{"compound": "gaseous GaH(OiPr)", "system": "name: hydrido(isopropoxo)gallium", "method": "G0W0@ωB97X-D3(BJ)//ωB97X-D3(BJ)", "remark": "not checked against measurements", "EB of occupied level 13 (numbered from the HOMO, degenerate levels grouped) [eV]": 15.8, "EB of occupied level 14 (numbered from the HOMO, degenerate levels grouped) [eV]": 16.1, "EB of occupied level 15 (numbered from the HOMO, degenerate levels grouped) [eV]": 19.4, "EB of occupied level 16 (numbered from the HOMO, degenerate levels grouped) [eV]": 22.6, "EB of occupied level 17 (numbered from the HOMO, degenerate levels grouped) [eV]": 24.4, "EB of occupied level 18 (numbered from the HOMO, degenerate levels grouped) [eV]": 26.3}
{"compound": "gaseous RuCp(dmpd)", "system": "name: (cyclopentadienyl)(2,4-dimethylpentadienyl)ruthenium", "method": "G0W0@ωB97X-D3(BJ)//ωB97X-D3(BJ)", "remark": "not checked against measurements", "EB of occupied level 13 (numbered from the HOMO, degenerate levels grouped) [eV]": 13.2, "EB of occupied level 14 (numbered from the HOMO, degenerate levels grouped) [eV]": 13.8, "EB of occupied level 15 (numbered from the HOMO, degenerate levels grouped) [eV]": 14.0, "EB of occupied level 16 (numbered from the HOMO, degenerate levels grouped) [eV]": 14.5, "EB of occupied level 17 (numbered from the HOMO, degenerate levels grouped) [eV]": 15.1, "EB of occupied level 18 (numbered from the HOMO, degenerate levels grouped) [eV]": 15.8}
{"compound": "gaseous PdO(OH)", "system": "name: hydroxooxopalladium", "method": "G0W0@ωB97X-D3(BJ)//ωB97X-D3(BJ)", "remark": "not checked against measurements", "EB of occupied level 13 (numbered from the HOMO, degenerate levels grouped) [eV]": 16.4, "EB of occupied level 14 (numbered from the HOMO, degenerate levels grouped) [eV]": 17.1, "EB of occupied level 15 (numbered from the HOMO, degenerate levels grouped) [eV]": 27.5, "EB of occupied level 16 (numbered from the HOMO, degenerate levels grouped) [eV]": 29.6, "EB of occupied level 17 (numbered from the HOMO, degenerate levels grouped) [eV]": 30.6}
{"compound": "gaseous Htfac", "system": "name: trifluoroacetylacetone (enol)", "method": "G0W0@ωB97X-D3(BJ)//ωB97X-D3(BJ)", "EB of occupied level 13 (numbered from the HOMO, degenerate levels grouped) [eV]": 17.4, "EB of occupied level 14 (numbered from the HOMO, degenerate levels grouped) [eV]": 19.2, "EB of occupied level 15 (numbered from the HOMO, degenerate levels grouped) [eV]": 19.5}
{"compound": "gaseous SiCl4(PMe3)", "system": "name: tetrachloro(trimethylphosphine)silicon", "method": "G0W0@ωB97X-D3(BJ)//ωB97X-D3(BJ)", "EB of occupied level 13 (numbered from the HOMO, degenerate levels grouped) [eV]": 19.2}
{"compound": "gaseous PtHMe(cod)", "system": "name: (1,5-cyclooctadiene)hydrido(methyl)platinum", "method": "G0W0@ωB97X-D3(BJ)//ωB97X-D3(BJ)", "remark": "not checked against measurements", "EB of occupied level 13 (numbered from the HOMO, degenerate levels grouped) [eV]": 15.2, "EB of occupied level 14 (numbered from the HOMO, degenerate levels grouped) [eV]": 15.9, "EB of occupied level 15 (numbered from the HOMO, degenerate levels grouped) [eV]": 16.9, "EB of occupied level 16 (numbered from the HOMO, degenerate levels grouped) [eV]": 17.7, "EB of occupied level 17 (numbered from the HOMO, degenerate levels grouped) [eV]": 18.5, "EB of occupied level 18 (numbered from the HOMO, degenerate levels grouped) [eV]": 20.0}
{"compound": "gaseous NbCl5(SMe2)", "system": "name: pentachloro(dimethyl sulfide)niobium", "method": "G0W0@ωB97X-D3(BJ)//ωB97X-D3(BJ)", "remark": "not checked against measurements", "EB of occupied level 13 (numbered from the HOMO, degenerate levels grouped) [eV]": 16.3, "EB of occupied level 14 (numbered from the HOMO, degenerate levels grouped) [eV]": 20.7, "EB of occupied level 15 (numbered from the HOMO, degenerate levels grouped) [eV]": 23.6, "EB of occupied level 16 (numbered from the HOMO, degenerate levels grouped) [eV]": 24.4, "EB of occupied level 17 (numbered from the HOMO, degenerate levels grouped) [eV]": 24.9, "EB of occupied level 18 (numbered from the HOMO, degenerate levels grouped) [eV]": 26.1}
{"compound": "gaseous WF5(SH)", "system": "name: pentafluoro(sulfanyl)tungsten", "method": "G0W0@ωB97X-D3(BJ)//ωB97X-D3(BJ)", "remark": "not checked against measurements", "EB of occupied level 13 (numbered from the HOMO, degenerate levels grouped) [eV]": 23.6, "EB of occupied level 14 (numbered from the HOMO, degenerate levels grouped) [eV]": 36.8, "EB of occupied level 15 (numbered from the HOMO, degenerate levels grouped) [eV]": 37.8}
{"compound": "gaseous CrO2F", "system": "name: fluorodioxochromium", "method": "G0W0@ωB97X-D3(BJ)//ωB97X-D3(BJ)", "remark": "not checked against measurements", "EB of occupied level 13 (numbered from the HOMO, degenerate levels grouped) [eV]": 16.9, "EB of occupied level 14 (numbered from the HOMO, degenerate levels grouped) [eV]": 29.6, "EB of occupied level 15 (numbered from the HOMO, degenerate levels grouped) [eV]": 30.1, "EB of occupied level 16 (numbered from the HOMO, degenerate levels grouped) [eV]": 36.6}
{"compound": "gaseous Ti(NH2)2(NMe2)2", "system": "name: diamidobis(dimethylamido)titanium", "method": "G0W0@ωB97X-D3(BJ)//ωB97X-D3(BJ)", "remark": "not checked against measurements", "EB of occupied level 13 (numbered from the HOMO, degenerate levels grouped) [eV]": 15.7, "EB of occupied level 14 (numbered from the HOMO, degenerate levels grouped) [eV]": 19.6, "EB of occupied level 15 (numbered from the HOMO, degenerate levels grouped) [eV]": 22.7, "EB of occupied level 16 (numbered from the HOMO, degenerate levels grouped) [eV]": 25.1, "EB of occupied level 17 (numbered from the HOMO, degenerate levels grouped) [eV]": 26.9}
{"compound": "gaseous TaCl4(NEtMe)", "system": "name: tetrachloro(ethylmethylamido)tantalum", "method": "G0W0@ωB97X-D3(BJ)//ωB97X-D3(BJ)", "remark": "not checked against measurements", "EB of occupied level 13 (numbered from the HOMO, degenerate levels grouped) [eV]": 16.0, "EB of occupied level 14 (numbered from the HOMO, degenerate levels grouped) [eV]": 16.9, "EB of occupied level 15 (numbered from the HOMO, degenerate levels grouped) [eV]": 17.3, "EB of occupied level 16 (numbered from the HOMO, degenerate levels grouped) [eV]": 20.4, "EB of occupied level 17 (numbered from the HOMO, degenerate levels grouped) [eV]": 22.7, "EB of occupied level 18 (numbered from the HOMO, degenerate levels grouped) [eV]": 24.3}
{"compound": "gaseous V(SMe)4", "system": "name: tetrakis(methanethiolato)vanadium", "method": "G0W0@ωB97X-D3(BJ)//ωB97X-D3(BJ)", "remark": "not checked against measurements", "EB of occupied level 13 (numbered from the HOMO, degenerate levels grouped) [eV]": 15.0, "EB of occupied level 14 (numbered from the HOMO, degenerate levels grouped) [eV]": 19.8, "EB of occupied level 15 (numbered from the HOMO, degenerate levels grouped) [eV]": 23.9, "EB of occupied level 16 (numbered from the HOMO, degenerate levels grouped) [eV]": 24.0}